Relaxed structures from a DFT study of the reaction N-Si(SiCl3)Cl2* + N2H4 → N-Si(SiCl3)Cl(NHNH2)* + HCl (co-reactant's ligand exchange; following N-H* + Si2Cl6 → N-Si(SiCl3)Cl2* + HCl; the grafted Si is bonded to one NH of the surface; SiCl3 = trichlorosilyl) on β-Si3N4(0001) with 6.0 NH2 and 6.0 NH per nm²

They can include metastable forms and reference structures, such as a clean host or a free molecule. Learned potentials proposed many of the starting structures, and made any amorphous part.

A slab (Cl4H47N71Si47), relaxed in r2SCAN+rVV10 with the first 60 atoms held:
169
Lattice="13.1581 0 0 -6.5791 11.3953 0 0 0 27.5" pbc="T T F"
H 10.907 0.976 6
H 6.859 1.361 6
H 1.971 1.461 6
H 4.328 4.775 6
H 0.28 5.159 6
H 8.55 5.26 6
H -2.251 8.573 6
H 6.859 8.958 6
H 1.971 9.058 6
H 4.546 1.866 6.36
H -0.657 2.727 6.36
H 9.268 3.005 6.359
H -2.033 5.664 6.36
H 5.922 6.525 6.36
H 2.69 6.803 6.359
H 4.546 9.463 6.36
H -0.657 10.323 6.36
H -3.89 10.602 6.359
N 8.772 0 7.197
Si 10.487 0.212 7.197
Si 7.731 1.378 7.197
Si 1.52 2.207 7.197
N -0.203 2.392 7.197
N 4.609 2.426 7.197
N 8.752 2.779 7.197
N 2.193 3.798 7.197
Si 3.908 4.011 7.197
Si 1.152 5.177 7.197
Si 8.099 6.006 7.197
N -1.97 6.225 7.197
N 6.376 6.19 7.197
N 2.173 6.577 7.197
N -4.386 7.597 7.197
Si -2.672 7.809 7.197
Si 7.731 8.975 7.197
Si 1.52 9.804 7.197
N -0.203 9.989 7.197
N 4.609 10.023 7.197
N -4.406 10.375 7.197
N 4.386 0 8.649
N 10.985 1.02 8.649
N 1.97 1.372 8.649
N 6.782 1.406 8.649
Si 5.059 1.591 8.649
Si -1.152 2.42 8.649
Si 9.251 3.586 8.649
N -2.193 3.798 8.649
N 4.406 4.818 8.649
N 0.203 5.205 8.649
N 8.549 5.171 8.649
Si -1.52 5.39 8.649
Si 5.427 6.218 8.649
Si 2.672 7.384 8.649
N 4.386 7.597 8.649
N -2.173 8.617 8.649
N 1.97 8.969 8.649
N 6.782 9.003 8.649
Si 5.059 9.188 8.649
Si -1.152 10.017 8.649
Si -3.908 11.183 8.649
Si 10.493 0.201 10.104
Si 7.739 1.39 10.101
Si 1.505 2.209 10.102
N -0.22 2.391 10.095
N 4.617 2.413 10.094
N 8.762 2.79 10.094
N 2.192 3.8 10.13
Si 3.914 3.998 10.101
Si 1.159 5.189 10.102
Si 8.086 6.007 10.101
N -1.96 6.213 10.095
N 6.361 6.19 10.093
N 2.182 6.591 10.096
N -4.387 7.597 10.128
Si -2.666 7.798 10.103
Si 7.738 8.987 10.102
Si 1.505 9.802 10.105
N -0.219 9.989 10.095
N 4.614 10.008 10.097
N -4.401 10.39 10.094
N 2.193 11.392 10.135
N 4.379 0.003 11.644
N 10.988 1.002 11.559
N 1.953 1.379 11.556
N 6.794 1.418 11.554
Si 5.074 1.586 11.554
Si -1.162 2.408 11.559
Si 9.252 3.603 11.553
N -2.188 3.801 11.649
N 4.412 4.8 11.553
N 0.22 5.226 11.558
N 8.535 5.175 11.553
Si -1.502 5.39 11.559
Si 5.42 6.204 11.555
Si 2.672 7.398 11.555
N -2.173 8.603 11.555
N 1.943 8.968 11.57
N 6.794 9.015 11.556
Si 5.077 9.183 11.557
Si -1.173 10.009 11.55
Si -3.918 11.2 11.556
N 4.389 7.595 11.651
N -0.153 2.422 12.938
N 4.573 2.451 12.938
N 8.762 2.721 12.93
N 6.428 6.216 12.934
N -2.01 6.261 12.939
N -0.169 10.033 12.927
N 4.557 10.053 12.936
N -4.414 10.328 12.938
Si 10.473 0.232 13.027
Si 7.722 1.37 13.016
Si 1.541 2.209 13.021
Si 3.905 4.019 13.016
Si 1.146 5.154 13.021
Si 8.124 6.008 13.018
N 2.198 6.514 12.951
Si -2.679 7.833 13.025
Si 7.723 8.96 13.021
Si 1.516 9.821 13.021
N 2.201 3.798 13.177
N -4.386 7.599 13.177
N 2.187 11.394 13.193
H 4.176 1.822 13.634
H 9.515 2.676 13.617
H -0.494 3.097 13.622
H -2.414 5.63 13.63
H 3.004 6.376 13.566
H 6.086 6.891 13.617
H -3.659 10.283 13.621
H -0.545 10.641 13.649
H 4.257 9.422 13.673
H 1.856 7.886 14.198
N 10.909 1.139 14.428
N 2.104 1.382 14.432
N 6.745 1.36 14.449
N 4.342 4.938 14.408
N 0.147 5.086 14.421
N 8.687 5.178 14.423
N -2.271 8.738 14.435
N 1.926 8.886 14.435
N 6.725 8.884 14.429
H 1.777 0.437 14.573
H 11.889 1.348 14.552
H 6.151 2.171 14.566
H 8.387 4.226 14.566
H 5.315 5.155 14.562
H -0.518 5.83 14.569
H 6.097 9.65 14.625
H -1.308 8.935 14.672
H 10.504 0.783 15.284
H 7.336 1.213 15.262
H 2.031 1.926 15.281
H 3.862 4.703 15.264
H 0.632 4.859 15.279
H 8.66 5.713 15.279
H -2.773 8.445 15.261
H 7.198 8.584 15.269
H -0.683 11.23 15.871
Si 2.02 9.266 16.062
N -0.295 10.425 16.359
N 1.104 10.629 16.548
Cl 3.936 9.738 16.729
H -0.767 10.289 17.246
Cl -0.584 6.943 17.264
H 1.374 11.205 17.336
Cl 2.501 5.767 17.355
Si 1.386 7.497 17.472
Cl 1.583 8.203 19.393

A slab (Cl4H47N71Si47), relaxed in r2SCAN+rVV10 with the first 60 atoms held:
169
Lattice="13.1581 0 0 -6.5791 11.3953 0 0 0 27.5" pbc="T T F"
H 10.907 0.976 6
H 6.859 1.361 6
H 1.971 1.461 6
H 4.328 4.775 6
H 0.28 5.159 6
H 8.55 5.26 6
H -2.251 8.573 6
H 6.859 8.958 6
H 1.971 9.058 6
H 4.546 1.866 6.36
H -0.657 2.727 6.36
H 9.269 3.005 6.359
H -2.033 5.664 6.36
H 5.922 6.525 6.36
H 2.689 6.803 6.359
H 4.546 9.463 6.36
H -0.657 10.323 6.36
H -3.89 10.602 6.359
N 8.772 0 7.197
Si 10.487 0.212 7.197
Si 7.731 1.379 7.197
Si 1.52 2.207 7.197
N -0.203 2.392 7.197
N 4.609 2.426 7.197
N 8.752 2.779 7.197
N 2.193 3.798 7.197
Si 3.908 4.011 7.197
Si 1.152 5.177 7.197
Si 8.099 6.006 7.197
N -1.97 6.225 7.197
N 6.376 6.191 7.197
N 2.173 6.577 7.197
N -4.386 7.597 7.197
Si -2.672 7.809 7.197
Si 7.731 8.975 7.197
Si 1.52 9.804 7.197
N -0.203 9.989 7.197
N 4.609 10.023 7.197
N -4.406 10.375 7.197
N 4.386 0 8.649
N 10.985 1.02 8.649
N 1.97 1.372 8.649
N 6.783 1.406 8.649
Si 5.059 1.591 8.649
Si -1.152 2.42 8.649
Si 9.251 3.586 8.649
N -2.193 3.799 8.649
N 4.406 4.818 8.649
N 0.203 5.205 8.649
N 8.549 5.171 8.649
Si -1.52 5.389 8.649
Si 5.427 6.218 8.649
Si 2.672 7.384 8.649
N 4.386 7.597 8.649
N -2.173 8.617 8.649
N 1.97 8.969 8.649
N 6.782 9.003 8.649
Si 5.059 9.188 8.649
Si -1.152 10.017 8.649
Si -3.908 11.183 8.649
Si 10.493 0.202 10.107
Si 7.738 1.389 10.103
Si 1.504 2.207 10.103
N -0.222 2.389 10.096
N 4.62 2.415 10.094
N 8.76 2.791 10.093
N 2.193 3.798 10.129
Si 3.914 3.998 10.101
Si 1.159 5.188 10.1
Si 8.086 6.007 10.101
N -1.962 6.212 10.093
N 6.361 6.19 10.095
N 2.179 6.593 10.095
N -4.383 7.596 10.13
Si -2.663 7.798 10.103
Si 7.741 8.985 10.1
Si 1.506 9.803 10.104
N -0.218 9.988 10.093
N 4.618 10.01 10.096
N -4.399 10.388 10.093
N 2.193 11.394 10.137
N 4.386 0.005 11.642
N 10.979 1.005 11.564
N 1.949 1.375 11.556
N 6.8 1.419 11.558
Si 5.079 1.589 11.556
Si -1.166 2.405 11.56
Si 9.247 3.601 11.552
N 4.409 4.802 11.554
N 0.212 5.214 11.551
N 8.533 5.174 11.554
Si -1.506 5.385 11.554
Si 5.417 6.205 11.556
Si 2.668 7.401 11.555
N -2.165 8.601 11.556
N 1.951 8.975 11.565
N 6.799 9.004 11.554
Si 5.08 9.183 11.553
Si -1.165 10.01 11.553
Si -3.911 11.201 11.553
N -2.194 3.798 11.651
N 4.387 7.596 11.656
N -0.159 2.423 12.942
N 4.558 2.456 12.934
N 8.752 2.719 12.931
N 6.428 6.215 12.935
N -2.014 6.252 12.935
N 2.175 6.505 12.93
N -0.157 10.038 12.928
N 4.584 10.069 12.919
N -4.4 10.322 12.932
Si 10.486 0.23 13.045
Si 7.718 1.36 13.03
Si 1.537 2.202 13.023
Si 3.894 4.026 13.018
Si 1.135 5.146 13.013
Si 8.123 6.005 13.019
Si -2.674 7.827 13.024
Si 7.735 8.958 13.012
Si 1.531 9.818 13.027
N 2.191 3.794 13.178
N -4.38 7.593 13.182
N 2.199 11.393 13.228
H 4.142 1.823 13.616
H 9.479 2.749 13.639
H -0.478 3.127 13.609
H -2.415 5.62 13.626
H 2.942 6.431 13.601
H 6.071 6.861 13.634
H -3.649 10.287 13.621
H -0.509 10.691 13.627
H 4.402 9.484 13.726
H 1.567 7.889 14.205
N 6.7 1.318 14.412
N 2.104 1.377 14.428
N 4.326 4.943 14.419
N 0.133 5.083 14.419
N 8.671 5.17 14.431
N -2.235 8.726 14.429
N 1.88 8.843 14.418
N 6.756 8.936 14.448
N 10.973 1.001 14.495
H 6.015 2.052 14.515
H -0.519 5.845 14.545
H 1.79 0.431 14.585
H 11.864 1.463 14.576
H 8.302 4.245 14.598
H 5.307 5.108 14.592
H -1.258 8.932 14.585
H 6.27 9.803 14.643
H 10.299 1.269 15.192
H 7.154 1.111 15.288
H 2.07 1.921 15.279
H 3.839 4.689 15.267
H 0.655 4.928 15.273
H 8.654 5.726 15.276
H -2.681 8.426 15.285
H 7.302 8.694 15.267
H 4.844 8.555 15.526
Si 2.523 8.963 15.968
N 4.206 9.163 16.032
H 4.738 10.99 16.635
Cl 1.905 7.195 16.911
N 4.932 10.029 16.896
Cl -0.43 10.499 17.237
Cl 8.776 1.103 17.275
Si 1.606 10.521 17.466
H 4.672 9.875 17.864
Cl 2.043 10.012 19.403
